Simulation summary

With r2SCAN, we obtain for a (110) slab of Fe<sub>4</sub>VTi<sub>3</sub> (P4/mmm) (thickness t = 4.1 Å) (remark: doubtful: it includes the strain energy of another functional's geometry) a surface energy σ of 2.4 J/m^2. With r2SCAN, we obtain for a neutral La vacancy defect (VLa) in CoLaSrH<sub>6</sub> (F-43m) (cell size N<sub>atoms</sub> = 36) a DOS within ~0.4 eV of E<sub>F</sub> of 0.149 states/eV per atom, a spin polarization near E<sub>F</sub> of 91.19 % and a max. atomic spin moment m<sub>s</sub> of 0.882 μB. With PBEsol, we obtain for a Si atom occupying a Sb lattice site (SiSb) in Ni<sub>9</sub>Mn<sub>2</sub>Sb (P4/mmm) (1 of 4 replaced) a unit-cell edge length a of 3.558 angstrom, a lattice parameter c of 10.58 angstrom, a mean dopant–neighbour distance over the 12 closest atoms of 2.482 angstrom and an atomic volume change ΔΩ/Ω<sub>0</sub> of -1.563 %. With LDA, we obtain for a (001) slab of Ga<sub>2</sub>Sc<sub>5</sub>N<sub>7</sub> (C2/m) (thickness t = 13.7 Å) a theoretical smallest valence-to-conduction band gap at the same k-point of 0.961 eV. With PBEsol, we obtain for a (010) slab of GaInZn<sub>2</sub>Sr (Imm2) (thickness t = 8.7 Å) a theoretical VBM–CBM gap of 0.0 eV. Calculations on a Mn atom occupying a Fe lattice site (MnFe) in FeNb<sub>2</sub> (I4/mcm) (1 of 8 replaced) with MS-PBEl yield a DOS within ~0.4 eV of E<sub>F</sub> of 1.125 states/eV per atom. With HSE06, we obtain for Pd substituting for Ru in RuRh4Al5 (P4/mmm) (1 in 4) a substitutional energy of -0.4 eV. Calculations on the (110) surface of MnFe2PtNi2 (P4mm) (5.6 Å film) with r2SCAN (remark: not the ground state) yield a net spin moment of 2.0 Bohr magnetons per atom. Calculations on the (11-20) surface of MgCd2STe2 (P3m1) (8.8 Å film) with PBEsol yield an electron affinity of 4.0 eV. Calculations on the (11-20) surface of RbLi2SbBr6 (R-3) (10.3 Å film) with PBEsol yield a mean nearest-neighbour distance of 2.668 angstrom, a film thickness measured between the outermost atomic centers of 9.267 angstrom and a shortest interatomic distance of 2.427 angstrom. With SevenNet-l3i5 (machine-learned potential), we obtain for ordered Ge<sub>0.375</sub>Sn<sub>0.125</sub>Si<sub>0.5</sub> (Cm) an E<sub>f</sub> of 0.0 eV atom⁻¹. With PBEsol, we obtain for a neutral Pt-on-Cu antisite (site 2 of 3) in Pt3Cu5 (R-3m) (32-atom cell) a DOS within ~0.4 eV of E<sub>F</sub> of 0.477 states/eV per atom.